{"compound": "CdSnSTe", "space_group": "Cm", "method": "PET-OMat-S (machine-learned potential)", "remark": "without LO-TO splitting", "highest optical phonon frequency at Γ [cm-1]": 250}
{"compound": "C8H32B6CrO2", "space_group": "P21/c", "system": "at 3 GPa", "method": "r2SCAN+rVV10", "remark": "not the ground state; without LO-TO splitting", "highest optical phonon frequency at Γ [cm-1]": 3166}
{"compound": "TaPt2SSe5", "space_group": "P3m1", "method": "r2SCAN+rVV10", "remark": "without LO-TO splitting", "highest optical phonon frequency at Γ [cm-1]": 326}
{"compound": "Ba3ZnAlSn2", "space_group": "Imm2", "method": "DFT-PBEsol", "remark": "without LO-TO splitting", "highest optical phonon frequency at Γ [cm-1]": 289}
{"compound": "NbPtS4", "space_group": "P2/m", "method": "GFN1-xTB (tight binding)", "remark": "doubtful: it relaxed to a cell whose proportions differ from the given one's by over 8%; without LO-TO splitting", "highest optical phonon frequency at Γ [cm-1]": 389}
{"compound": "Mn2PtIn3", "space_group": "P4/mmm", "method": "MACE-MPA-0 (machine-learned potential)", "remark": "without LO-TO splitting", "highest optical phonon frequency at Γ [cm-1]": 164}
{"compound": "W4Ag", "space_group": "I4/m", "method": "SevenNet-l3i5 (machine-learned potential)", "remark": "without LO-TO splitting", "highest optical phonon frequency at Γ [cm-1]": 197}
{"compound": "ordered CsMg0.5Zn0.5P", "space_group": "P-4m2", "method": "PET-OMat-S (machine-learned potential)", "remark": "without LO-TO splitting", "highest optical phonon frequency at Γ [cm-1]": 318}
{"compound": "HfTi2Fe3Ir3Ga3", "space_group": "Imm2", "method": "PET-OMat-S (machine-learned potential)", "remark": "without LO-TO splitting", "highest optical phonon frequency at Γ [cm-1]": 285}
{"compound": "Nb5Ir4Pd", "space_group": "P4/mmm", "method": "MACE-MPA-0 (machine-learned potential)", "remark": "without LO-TO splitting", "highest optical phonon frequency at Γ [cm-1]": 211}
{"compound": "ordered Zr0.5Hf0.5N", "space_group": "P3m1", "method": "PET-OMat-S (machine-learned potential)", "remark": "without LO-TO splitting", "highest optical phonon frequency at Γ [cm-1]": 514}
{"compound": "Tl2ZnF4", "space_group": "I4/mmm", "method": "DFT-PBEsol", "remark": "without LO-TO splitting", "highest optical phonon frequency at Γ [cm-1]": 398}
{"compound": "USn", "space_group": "R-3m", "method": "MACE-MPA-0 (machine-learned potential)", "remark": "without LO-TO splitting", "highest optical phonon frequency at Γ [cm-1]": 141}
{"compound": "Ga7N5P2", "space_group": "I-4m2", "method": "PET-MAD-S 1.6 (machine-learned potential)", "remark": "without LO-TO splitting", "highest optical phonon frequency at Γ [cm-1]": 627}
{"compound": "RhCu5", "space_group": "P2/m", "method": "MACE-MPA-0 (machine-learned potential)", "remark": "without LO-TO splitting", "highest optical phonon frequency at Γ [cm-1]": 243}
{"compound": "C28H20N2O4", "space_group": "C2/c", "system": "at 3 GPa", "method": "r2SCAN+D3(BJ)", "remark": "without LO-TO splitting", "highest optical phonon frequency at Γ [cm-1]": 3285}
{"compound": "ordered AgAl0.5In0.5O2", "space_group": "P2/m", "method": "DFT-PBEsol", "remark": "without LO-TO splitting", "highest optical phonon frequency at Γ [cm-1]": 643}
{"compound": "C7H12Cl6N6O6", "space_group": "C2", "system": "at 2 GPa", "method": "HSE06+D3(BJ)", "remark": "without LO-TO splitting", "highest optical phonon frequency at Γ [cm-1]": 3820}
{"compound": "La4PTe2O", "space_group": "P2/m", "method": "MACE-MPA-0 (machine-learned potential)", "remark": "without LO-TO splitting", "highest optical phonon frequency at Γ [cm-1]": 263}
{"compound": "Na3Ca3Sb2Bi", "space_group": "P-62m", "method": "PET-OMat-S (machine-learned potential)", "remark": "without LO-TO splitting", "highest optical phonon frequency at Γ [cm-1]": 211}
{"compound": "YPt2Ge2", "space_group": "P4/nmm", "system": "at 3 GPa", "method": "CHGNet 0.3.0 (machine-learned potential)", "remark": "without LO-TO splitting", "highest optical phonon frequency at Γ [cm-1]": 215}
{"compound": "Ti7InN2", "space_group": "Fm-3m", "method": "DFT-PBEsol", "remark": "without LO-TO splitting", "highest optical phonon frequency at Γ [cm-1]": 616}
{"compound": "SrVFeP2", "space_group": "I-4m2", "method": "PET-OMat-S (machine-learned potential)", "remark": "without LO-TO splitting", "highest optical phonon frequency at Γ [cm-1]": 395}
{"compound": "NiAg5In4", "space_group": "C2/m", "method": "DFT-PBEsol", "remark": "without LO-TO splitting", "highest optical phonon frequency at Γ [cm-1]": 218}